amorphous Ta2O5 bearing 4.7 OH groups per square nanometer, surface Ta atom (bonded to 5 O, and to Cl of the adsorbate; 1.9 Å below the adsorbate-free surface's top heavy atom) beside reacted SiH2Cl2 (split into ClH2Si (on O) and Cl (on Ta)), coverage 0.79 per nm² | r²SCAN+rVV10 (remark: one small patch, and a learned potential made the glass; the surface is metastable, as it has a lower form; other products may be lower) | shortest Ta-O bond distance: 1.93 angstrom | longest Ta–O bond: 2.11 angstrom | Ta–Cl bond length to the adsorbate: 2.42 angstrom